{"compound": "CoSi2", "space_group": "Fm-3m", "system": "H trapped at a vacancy of Si, 1 Si and 2 Co around the hydrogen atom", "method": "r²SCAN", "vibrational energy ħω of H in the fixed host (lowest of three modes) [meV]": 53, "vibrational energy ħω of H in the fixed host (middle of three modes) [meV]": 131, "vibrational energy ħω of H in the fixed host (highest of three modes) [meV]": 141}